Calculated properties

Compound	Space group	Case	Functional	Remark	Result
gaseous AlMe(NMe2)	-	name: (dimethylamido)(methyl)aluminium	binary-encounter-Bethe (BEB) theory on G0W0 levels//ωB97X-D3(BJ)	not checked against measurements	electron energy at the peak of the ionization cross section 66 eV
wurtzite GaN	-	Zn_{Ga}–v_{Ga} pair, total magnetization (μB): 0 for q = 0, 1 for q = -1, metastable minimum for q = -1	r2SCAN	the same atoms are lower as another defect	mass-weighted displacement ΔQ between the charge states (0/-1) 2.14 amu^½ Å; largest displacement of an atom between the charge states (0/-1) 0.12 Å
HF2⁻-induced splitting of Zr(OH)3-OZr(OH)3 (ZrO2 model cluster) at its Zr–O bond under aqueous conditions	-	plus 4 explicit H2O, etchant conc. 1 M, route beginning with attachment of the incoming group to the metal	ωB97M-V/SMD//B3LYP-D4	this method missed its lab check; includes the metal's uptake of water; the metal may hold too few waters; forms with a further bridge, which can be much lower, were left out	electronic energy of the reactant complex relative to the separated reactants -174.3 kJ/mol; electronic energy of the first transition state relative to the separated reactants (Zr-F forms) -162.1 kJ/mol; electronic energy of the first intermediate relative to the separated reactants (with the bond whole and a new group other than water on the metal) -212.3 kJ/mol; electronic energy of the second transition state relative to the separated reactants (Zr-F forms and Zr-O breaks) -184.6 kJ/mol; electronic energy of the second intermediate relative to the separated reactants (with the bond whole and a new group other than water on the metal) -238.4 kJ/mol; electronic energy of the third transition state relative to the separated reactants (Zr-O forms and Zr-O breaks) -182.3 kJ/mol
a shorted capacitor of wurtzite Al0.86B0.14N (0001) between Ru(0001) electrodes	-	8 cation planes thick, ordered alloy with zigzag chains of the rarer cation, hcp Ru strained to fit the film, single domain	RPBE on r2SCAN+rVV10 geometries	the same calculation in HSE06 missed its lab check; an interface reacted	electron barrier (interface that the polarization points away from) 2.52 eV; electron barrier (interface that the polarization points toward) 3.15 eV; hole barrier (interface that the polarization points away from) 2.08 eV; hole barrier (interface that the polarization points toward) 1.45 eV
O vacancy with added 2 H near the interface of SiO2 on Si0.75Ge0.25(110) strained to Si	-	distance from interface 1 into the amorphous SiO2: 0.3 Å	r2SCAN	one site in one model; this method missed its lab check	Si-H bond length (charge state 0) 1.484 Å; harmonic Si-H stretch wavenumber (charge state 0) 2224 cm-1; anharmonic Si-H stretch wavenumber (charge state 0) 2160 cm-1; harmonic Si-D stretch wavenumber (charge state 0) 1600 cm-1; anharmonic Si-D stretch wavenumber (charge state 0) 1567 cm-1
gas-phase reaction Rh(iPr-amd)3 → Rh(iPr-amd)2 + iPr-amd	-	iPr-amd: N,N'-diisopropylacetamidinato	a collision-limit estimate on PBE0-D3(BJ)	not checked against measurements	log10 of an upper bound on the high-pressure rate constant in s⁻¹ (300 °C) 0.4; log10 of an upper bound on the high-pressure rate constant in s⁻¹ (400 °C) 3.9
amorphous phase of GeSe2	-	one CH4 molecule, at one supercell's bottleneck, with a closest H–Se contact of 2.52 Å and its centre 1.84 Å from the nearest atom of the empty host	r2SCAN+rVV10	not checked against measurements; a learned potential made the glass; the gas only turns or shifts at the saddle; the barrier is only a lower bound for its path; a lower path may be missing; counted from a lower form of the glass	barrier to diffusion (highest point of the easiest path through the glass, relative to the lowest site) 1.23 eV
baddeleyite (ZrO2)	-	La_{Zr}–Y_{Zr} pair, charge -1, spin 1/2, about C1 symmetry, nucleus: O with 1 Zr at 2.08 Å, 1 O at 2.14 Å, 1 Y at 2.17 Å and 1 La at 2.31 Å, with the most spin	PBEsol on HSE06 geometries	this charge is never the stable one	isotropic ¹⁷O hyperfine coupling a -34.5 MHz; axial ¹⁷O hyperfine coupling b (A∥ = a + 2b) -71.3 MHz; quadrupole coupling eQVzz/h of ¹⁷O -7.29 MHz; net spin on the atom (in its Voronoi cell) 0.449 electrons
H–Si(100)(2×1) with one Si–H bond per dimer atom	-	band of the antisymmetric deformation of CH3 bonded to C (mixed with the scissor of CH2 bonded to C and N; 15 modes per cell) at the reacting site after the step Si-H* + Hf(NEt2)4 → Si-Hf(NEt2)3* + HNEt2, cell area 1.2 nm²	rev-vdW-DF2	not checked against measurements; the product may have lower forms	infrared intensity (per cell, field normal to the surface) 19 km/mol
bare, unpassivated (001) surface of the monoclinic polymorph of HfO2	-	Cl atom (bonded to Ta; Cl-Ta 2.31 Å) of intact adsorbed TaCl5, θ = 0.95 nm⁻²	r2SCAN ΔSCF on r2SCAN+rVV10 geometries	its lab check passed, but had no case like this; the surface is metastable, as it has a lower form; at best metastable, as a reacted form is lower	core-level Cl 2p3/2 binding energy (from the vacuum level of the adsorbate-free surface, calibrated to one measured line) 204.50 eV
amorphous SrTiO3 with one added Rh atom	-	total cell charge +2, mean over cells of the lowest-energy site	r2SCAN	a learned potential made the glass	Bader charge of Rh 0.88 e; net spin moment 1 μB
P21/c HfO2 with 6.25% of the cations replaced by Nd, charge-balanced by O vacancies at 1.56% site concentration	-	polar-phase (001) in-plane lattice, ε∥ = -2%, this phase in its lowest-energy epitaxial orientation, single quasirandom Hf30Nd2O63 supercell	HSE06 on r2SCAN+rVV10 geometries	not checked against measurements	energy relative to the polar Pca21 film -30.2 meV per formula unit
4-layer GaSe with AbbA BccB CbbC AccA stacking	-	stacking notation starts at the bottom, capitals mark anions	LDA	not checked against measurements	mean electrostatic potential at layer 2's atoms minus layer 1's (from the bottom) -22.4 mV; mean electrostatic potential at layer 3's atoms minus layer 2's (from the bottom) 0.0 mV; mean electrostatic potential at layer 4's atoms minus layer 3's (from the bottom) 22.4 mV
α-cristobalite SiO2(101) with 4.9 single silanols per nm²	-	C atom (in C12H21O5Ti; bonded to 3 C and Ti; C-C 1.46 to 1.53 Å, C-Ti 2.18 Å) of the adsorbed product of the step O-Ti(C5Me5)(OMe)2* + O3 → O-Ti(OMe)2(C5Me5O3)* (earlier: Ti(C5Me5)(OMe)3 binds at O-H and loses OMe as MeOH), coverage 0.61 per nm²	r2SCAN on r2SCAN+rVV10 geometries	the product may have lower forms	Bader charge of C (ground state) -0.23 e; Bader charge of C (with the core hole, counting its charge) -1.17 e; adsorbate's gain of Bader electrons with the core hole (which overstates the charge transfer) 0.12
beta-Si3N4	P63/m	Ge on Si's site next to Hf on Si's site, net spin 1 μB at charge -1 and 0 μB at charge -2, in a metastable form at charge -1	DD-r2SCAN	it has rearranged away from the named sites; one charge is never the lowest (negative U); such values missed their lab check	vertical emission energy if radiative (electron capture at charge -1) 1.93 eV; vertical photoionization energy (electron release from charge -2) 4.90 eV; vertical emission energy if radiative (hole capture at charge -2) 2.05 eV; vertical photoionization energy (hole release from charge -1) 5.02 eV
zincblende AlAs	F-43m	C_{As}–H_{i} pair, charge 0, atom: As with 4 Al at 2.40 to 2.48 Å, 3.5 Å from the defect	r2SCAN	-	Bader charge of As (ground state) -1.99 e; change in the Bader charge of As (from the perfect crystal) 0.00 e